DFT results

monoclinic SrBiO5N (Cm, no. 8) by DFT (r2SCAN) -> hole mass (at 3° from c) 1.9 m_e, hole mass (along b) 2.4 m_e, hole mass (at 3° from the normal to the bc plane) 3.0 m_e
monoclinic GaTl3Rb2Br6 (C2/m, no. 12) by r2SCAN+rVV10 -> hole mass (along c) 0.51 m_e, hole mass (along b) 0.59 m_e, hole mass (normal to the bc plane) 13 m_e
FrAuNpSe3 (Cmcm) by r2SCAN+rVV10 -> hole mass (along a) 0.50 m_e, hole mass (along c) 1.5 m_e, hole mass (along b) 18 m_e
monoclinic UAgNa2S4 (P2/m, no. 10) by DFT (r2SCAN) -> hole mass (at 2° from a) 0.49 m_e, hole mass (along b) 0.91 m_e, hole mass (at 2° from the normal to the ab plane) 6.3 m_e
W2MoS6 (P3m1) by r2SCAN+rVV10 -> hole mass (in the ab plane) 0.73 m_e, hole mass (along c) 1.7 m_e
monoclinic LiKCN2 (P2/c, no. 13) by DFT (r2SCAN) -> hole mass (along b) 0.84 m_e, hole mass (normal to the ab plane) 4.7 m_e, hole mass (along a) 22 m_e
tetragonal VCs2Br5 (I4mm, no. 107) by r2SCAN+U+rVV10 -> hole mass (in the ab plane) 6.1 m_e, hole mass (along c) 26 m_e
orthorhombic Cs2Pd3P4O14 (Cmc2_1, no. 36) by DFT (r2SCAN) -> hole mass (along a) 7.9 m_e, hole mass (along b) 12 m_e, hole mass (along c) 14 m_e
tetragonal ZrCs2Br5Cl (I4mm, no. 107) by r2SCAN+rVV10 -> hole mass (in the ab plane) 1.1 m_e, hole mass (along c) 8.9 m_e
monoclinic CuN4O10 (P2_1/m, no. 11) by r2SCAN+rVV10 -> hole mass (at 4° from a) 9.2 m_e
monoclinic SnPd2Ti2Ge (Pm, no. 6) by DFT (r2SCAN) -> hole mass (along b) 1.1 m_e, hole mass (at 7° from the normal to the bc plane) 1.2 m_e, hole mass (at 7° from c) 1.4 m_e
orthorhombic ThCuNaS3 (Cmcm, no. 63) by DFT (r2SCAN) -> hole mass (along a) 1.4 m_e, hole mass (along b) 2.6 m_e, hole mass (along c) 3.9 m_e
monoclinic SnBa2Te2Se2 (P2_1/m, no. 11) by r2SCAN+rVV10 -> hole mass (along b) 0.24 m_e, hole mass (at 4° from the normal to the bc plane) 1.2 m_e, hole mass (at 4° from c) 1.3 m_e
rhombohedral RbSbS2O8 (R32, no. 155) by DFT (r2SCAN) -> hole mass (in the ab plane) 10 m_e, hole mass (along c) 30 m_e
trigonal CaBa3Ge2O6 (P-3m1, no. 164) by DFT (r2SCAN) -> hole mass (in the ab plane) 0.90 m_e, hole mass (along c) 2.5 m_e
orthorhombic CuTa2O6 (Pmmm) by DFT (r2SCAN) -> hole mass (along a) 1.9 m_e, hole mass (along c) 3.6 m_e, hole mass (along b) 7.0 m_e